optB88-vdW run on ordered InP0.75Sb0.25 (No. 160), neutral point defect P_Sb, 32-atom supercell, elemental reference states (remark: doubtful: it includes the strain energy of another functional's geometry) finished: formation energy E_f = -0.74 eV